HSEsol gives TaCo$_3$Zn$_2$ (space group #123) (remark: doubtful: the cell isn't fully relaxed) an atomic volume of 13 Å^3/atom.
HSE06 predicts that Pb2Hg2ZnS5 (space group I-4m2) (on the lattice of Cd2Hg2ZnS5) has a calculated bandgap of 1.2 eV.
r2SCAN gives Ga$_3$AlAsSb$_2$P (space group #6) a maximum phonon frequency at Γ (simulation cell) of 407.3 cm^-1 and a Ga$_3$AlAsSb$_3$–Ga$_3$AlAsP$_3$ mixing energy (Pmm2 endmembers as reference) of 19.33 meV/atom.
PBEsol predicts that SrV2O6 (space group C2/m) has a ⟨d⟩ from the Sr site to its 6 NNs of 2.461 Å.
r2SCAN gives KScTe$_2$ (space group #166) a mass per unit volume of 4.321 g/cm^3, a nearest-neighbor distance averaged over all atoms of 3.095 Å, an a-axis lattice constant of 4.305 Å, a c-axis lattice parameter of 24.38 Å and a ⟨d⟩ from the Te site to its 3 NNs of 2.965 Å.
r2SCAN predicts that ZrTiNbN$_3$ (space group #149) has an atomic volume of 11 Å^3/atom.
BEEF-vdW gives Ra2YSbO6 (space group Fm-3m) an atomic volume of 16 Å^3/atom.
MS-B86bl gives B$_3$PAsSb (space group #156) (-2.25% biaxial (0001) strain at constant perpendicular cell length) a calculated direct band gap of 1.983 eV.
PET-OMAD-S (machine-learned potential) predicts that CsK$_2$AsO$_4$ (space group #121) (under 5 GPa) has an atomic volume of 18 Å^3/atom.
r2SCAN gives trimagnesium dinitride (Mg$_3$N$_2$) (space group #194) (+3% (0001) biaxial strain) a wavenumber of the lowest-lying optical phonon at the Brillouin zone centre (negative if imaginary) of 146.4 cm^-1.
PBEsol on HSE06 bands with spin–orbit coupling gives ScInN$_2$ (space group #12) (-1.2% [001] uniaxial strain) an orientation-averaged electron mobility at room temperature of 219.3 cm² V⁻¹ s⁻¹, a μ$_n$ (∥ stress, 300 K) of 143.2 cm² V⁻¹ s⁻¹ and a μ$_n$ (⊥ stress, avg., 300 K) of 257.4 cm² V⁻¹ s⁻¹.
HSE06 predicts that EuIr$_3$B$_2$ (space group #191) has a magnetic moment per atom of 1.2 μB/atom.
PBEsol predicts that Sc$_2$PbSnO$_6$ (space group #146) (+3% biaxial (0001) strain at constant perpendicular cell length) has an elastic strain energy of 26.13 meV/atom and a mean in-plane stress σ$_∥$ (positive = tensile) of 10.14 GPa.
In the lab, NaNbO3 (Pbcm) shows a static permittivity of 260 (298 K, at 1 kHz). r2SCAN+D3(BJ)-ATM gives NaNbO3 (space group R3m) a static relative permittivity of 60.
r2SCAN+D3(BJ) predicts that H$_2$Cd$_2$O$_3$ (space group #164) has a wavenumber of the lowest-lying optical phonon at the Brillouin zone centre (negative if imaginary) of 72.30 cm^-1.
BLYP predicts that K$_2$CrO$_2$ (space group #164) has an atomic volume of 20 Å^3/atom.
In experiments on unstrained SnO2 (rutile, P42/mnm), the highest zone-centre phonon is 782 cm⁻¹ (single crystal, B2g, Raman active). HSE06 predicts that rutile stannic oxide (space group #136) (+1.6% [110] uniaxial strain) (remark: without LO-TO splitting) has an ω$_{max}$(Γ) of 762 cm^-1.
r2SCAN gives ZnCdSSe (space group #8) (+0.5% (001) biaxial strain) (remark: without LO-TO splitting) an ω$_{max}$(Γ) of 296 cm^-1.
r2SCAN predicts that lead titanium oxide (PbTiO$_3$) (space group #11) (+3% (100) biaxial strain) has a distance from O to its farthest first-shell neighbor of 2.024 Å and an ε$_⊥$ (normal to the (100) plane) of -2.458 %.
MACE-MPA-0 (machine-learned potential) predicts that AgSc$_4$Zr (space group #123) has an isotropic shear modulus μ (Hill approximation) of 30.08 GPa, a Hill-averaged Young's modulus of 75.74 GPa, a c$_{11}$ of 103.7 GPa, a c$_{12}$ of 12.89 GPa, a c$_{13}$ of 42.43 GPa and a c$_{33}$ of 68.38 GPa.
HSE06 gives TiRuGe (space group P63/mmc) a calculated bandgap of 0.0 eV.
r2SCAN gives HfZr2S2Se4 (space group P3m1) (at 6 GPa) a calculated direct band gap of 1.048 eV.
rVV10 predicts that BiGa$_3$S$_2$Te$_4$ (space group #160) (remark: without LO-TO splitting) has an ω$_{max}$(Γ) of 226 cm^-1.
PET-OMat-S (machine-learned potential) predicts that CoNi$_3$ (space group #166) has a wavenumber of the lowest-lying optical phonon at the Brillouin zone centre (negative if imaginary) of 105.4 cm^-1.
B1WC predicts that Tl$_5$P$_3$S$_3$ (space group #25) (remark: doubtful: the run may have ended in a false, metastable or unconverged electronic or spin state) has a calculated bandgap of 0.3 eV.
PBEsol predicts that HfZr$_2$O$_6$ (space group #8) has an atomic volume of 13 Å^3/atom.
r2SCAN predicts that ScTi$_5$ (space group #189) has a mass per unit volume of 4.303 g/cm^3, a nearest-neighbor distance averaged over all atoms of 2.899 Å, an a-axis lattice constant of 5.205 Å, a c-axis lattice parameter of 4.677 Å and a ⟨d⟩ from the Ti site to its 12 NNs of 2.954 Å.
PBEsol predicts that IrAsO$_4$ (space group #109) has a mean density of states in a window of roughly ±0.4 eV centred on E$_F$ of 0.372 states/eV per atom, a spin polarisation of the electronic states near the Fermi level of -5.15 % and a maximum site-projected spin moment of 0.081 Bohr magnetons.
optB88-vdW+U predicts that SrCo$_3$O$_4$ (space group #123) has a maximum site-projected spin moment of 2.733 Bohr magnetons.
PET-OMat-S (machine-learned potential) predicts that BaFe$_2$SbAs (space group #107) (remark: without LO-TO splitting) has an ω$_{max}$(Γ) of 275 cm^-1.
rev-vdW-DF2 predicts that Ta$_2$RhAu (space group #123) has a calculated bandgap of 0.0 eV.
optPBE-vdW gives TiTaNi (space group #69) (remark: doubtful: it includes the strain energy of another functional's geometry) an E$_f$ of -0.3 eV atom⁻¹.